RbSb2Se4 in No. 2 was studied in hybrid DFT (HSE06), where its calculated smallest valence-to-conduction band separation at the same k-point equals 1.98 eV.
Within the study of adsorption in BEEF-vdW (on RPBE's structures), the (100) surface of Ti8Nb2CrSb5 in I422 is found to have a BEEF-vdW error estimate for E_ads(H) of 0.10 eV, a standard deviation σ_BEEF of the binding energy of adsorbed OH of 0.25 eV and a standard deviation of E_ads(H) − E_ads(OH) over the BEEF-vdW ensemble of 0.16 eV.
Within r2SCAN+rVV10, α-GaGeTe is found to have a formation enthalpy of -0.28 eV atom⁻¹.
Sn2Er2O7 pyrochlore was studied in G₀W₀@r2SCAN (remark: 4f levels left out), where its calculated QP gap at the G0W0 level equals 5.18 eV.
Within RPBE, the (001) face of Au2PdHf in No. 59 (remark: on (001), O next to Hf, H to Au, Hf and Pd) is found to have a dissociative chemisorption energy of H2O with fragments on neighbouring sites at the RPBE level of -0.72 eV.
GaInZnO4 in No. 12 was studied in DFT (r2SCAN), where its bulk modulus B_0 equals 176 GPa.
The (31-1) face of Nb2Hf2C3 in No. 12 was studied in DFT (PBEsol), where its surface energy equals 2.23 J/m².
Within DFT (r2SCAN), Cd2GeAs4 in Pnma is found to have a shear modulus G of 22 GPa and an E-modulus of 58 GPa.
Within DFT (r2SCAN), ZnPt8Pd2 in No. 12 is found to have a theoretical density of 18.48 g/cm^3, an E_hull (compound itself excluded from the hull) of 9 meV per atom, an E_coh of 5.17 eV atom⁻¹ and a Fermi-level density of states of 1.16 per eV per atom.
Sc3SiS2 in No. 71 was studied in DFT (r2SCAN), where its Wulff shape elongation equals 1.02, its flatness of the Wulff construction equals 1.001, its ⟨γ⟩_Wulff equals 0.75 J/m², its formation energy ΔE_f for a 5 nm crystallite equals -1.573 eV atom⁻¹ and its Wulff shape sphericity Ψ equals 0.81.
Sn5Bi2S8 in No. 164 was studied in HSE06+D3, where its formation enthalpy equals -0.42 eV atom⁻¹.
Within r2SCAN+rVV10, CdSmCsSe3 in No. 63 is found to have a bulk modulus B_0 of 26 GPa.
Cu2Y7Te2 in No. 44 was studied in hybrid DFT (HSE06), where its formation enthalpy equals -0.66 eV atom⁻¹.
TiGe16Si15S48 in No. 1 was studied in hybrid DFT (HSE06), where its calculated electronic band gap equals 2.31 eV.
Within the study of doping limits (r2SCAN+rVV10, against HSE06's band edges), CsAs3O8 in C2/c is found to have a p-type doping limit relative to the valence band maximum of 1.42 eV.
Within r2SCAN+U, Mn2Ni3Li5O10 in No. 2 is found to have a max. atomic moment of 2.61 μ_B, a volume magnetization μ_0M of 0.00 T and an energy of the lowest non-ferromagnetic order relative to the ferromagnetic state of -10 meV per magnetic atom.